DFT results

compound	symmetry	method	result	experiment
Pb2SnTiO6	Amm2	DFT-PBE	crystallographic density D$_x$ 7.518 g/cm3; average distance from each atom to its closest neighbor 2.041 Å; lattice parameter a 3.871 Å; b-axis lattice constant 7.775 Å; lattice parameter c 9.934 Å; average of the 5 shortest interatomic distances from the Sn site 2.049 Å	-
trigonal Ta$_3$HfC$_2$As$_2$	P3m1, no. 156	DFT-PBE	crystallographic density D$_x$ 12.51 g/cm3; average distance from each atom to its closest neighbor 2.398 Å; lattice parameter a 3.206 Å; lattice parameter c 13.35 Å; average of the 6 shortest interatomic distances from the As site 2.676 Å	-
trigonal CrTi$_7$N$_8$	P-3m1, no. 164	DFT-PBEsol	crystallographic density D$_x$ 5.490 g/cm3; average distance from each atom to its closest neighbor 2.106 Å; lattice parameter a 5.810 Å; lattice parameter c 5.163 Å; average of the 6 shortest interatomic distances from the Ti site 2.120 Å	-
cubic Al$_4$GaHgSe$_8$	F-43m, no. 216	DFT-PBEsol	crystallographic density D$_x$ 5.313 g/cm3; average distance from each atom to its closest neighbor 2.559 Å; lattice parameter a 10.81 Å; average of the 4 shortest interatomic distances from the Ga site 2.559 Å	-
hexagonal Mo$_2$TiC$_3$	P-6m2, no. 187	DFT-PBE	crystallographic density D$_x$ 7.277 g/cm3; average distance from each atom to its closest neighbor 2.178 Å; lattice parameter a 2.944 Å; lattice parameter c 16.77 Å; average of the 6 shortest interatomic distances from the Ti site 2.212 Å	-
monoclinic Re$_2$TiTa	P2/m, no. 10	DFT-PBE	crystallographic density D$_x$ 15.78 g/cm3; average distance from each atom to its closest neighbor 2.694 Å; lattice parameter a 2.781 Å; b-axis lattice constant 4.386 Å; lattice parameter c 5.247 Å; angle between the a and c axes of the conventional cell 98.78 °	-
rhombohedral Bi	R-3m	DFT-PBE	crystallographic density D$_x$ 9.461 g/cm3; average distance from each atom to its closest neighbor 3.105 Å; lattice parameter a 4.583 Å; lattice parameter c 12.10 Å; shortest distance between bismuth and a neighbouring atom 3.105 Å	density = 9.8 g/cm³ (A7, 293 K), a = 4.546, c = 11.86 Å (hex)
monoclinic Pb$_4$C$_3$Ge	Cm, no. 8	DFT-PBE	crystallographic density D$_x$ 9.195 g/cm3; average distance from each atom to its closest neighbor 2.108 Å; lattice parameter a 12.42 Å; b-axis lattice constant 2.945 Å; lattice parameter c 9.476 Å; angle between the a and c axes of the conventional cell 102.4 °	-
rhombohedral AlZr$_3$Ti$_2$	R32, no. 155	DFT-PBEsol	crystallographic density D$_x$ 5.640 g/cm3; average distance from each atom to its closest neighbor 2.981 Å; lattice parameter a 5.272 Å; lattice parameter c 14.54 Å; average of the 12 shortest interatomic distances from the Ti site 3.023 Å	-
ZnCoF4	Cmmm	DFT-PBEsol	crystallographic density D$_x$ 4.800 g/cm3; average distance from each atom to its closest neighbor 2.011 Å; lattice parameter a 6.619 Å; b-axis lattice constant 6.629 Å; lattice parameter c 3.159 Å; average of the 6 shortest interatomic distances from the Zn site 2.038 Å	-
tetragonal GaBP$_2$	P-4m2, no. 115	DFT-PBEsol	crystallographic density D$_x$ 3.824 g/cm3; average distance from each atom to its closest neighbor 2.103 Å; lattice parameter a 3.472 Å; lattice parameter c 5.132 Å; average of the 4 shortest interatomic distances from the B site 2.041 Å	-
tetragonal Ga$_6$PdNa	P4/mmm, no. 123	DFT-PBE	crystallographic density D$_x$ 5.713 g/cm3; average distance from each atom to its closest neighbor 2.665 Å; lattice parameter a 4.358 Å; lattice parameter c 8.384 Å; average of the 16 shortest interatomic distances from the Na site 3.422 Å	-